{"compound": "ZrPtPdIn", "space_group": "F-43m", "system": "neutral Zr-on-Pt antisite, 32-atom cell", "method": "DFT (r2SCAN)", "average DOS within approximately ±0.4 eV of the Fermi level [states/eV per atom]": 0.588}
{"compound": "orthorhombic SrNiIn4", "space_group": "Cmcm, no. 63", "method": "r2SCAN+rVV10", "average DOS within approximately ±0.4 eV of the Fermi level [states/eV per atom]": 0.380}